Computed values

Cu diffusion along the Σ13 (31-40)[0001] symmetric tilt grain boundary in hcp Ru by r2SCAN meta-GGA (remark: this method missed its lab check) => migration energy of the Cu–vacancy pair on Ru sites along [0001] 1.62 eV, migration energy of the Cu–vacancy pair on Ru sites along [5-720] 1.78 eV, Cu interstitial(cy) migration barrier along [0001] 1.56 eV, Cu interstitial(cy) migration barrier along [5-720] 1.96 eV